Calculated properties

At the transition-state theory on r2SCAN+rVV10 level, the reaction GeH4(g) → GeH3* + H* (dissociative adsorption) at two bonded surface atoms (bare Si and bare Si) on otherwise H-covered Si(110) (1.25 nm² cell) (remark: this method missed its lab check on barriers) shows a log10 of the rate constant of crossing the barrier in s⁻¹ (from the adsorbed state, 800 °C) of 10.2 and a log10 of the rate constant of crossing the barrier in s⁻¹ (from the adsorbed state, 1000 °C) of 10.5.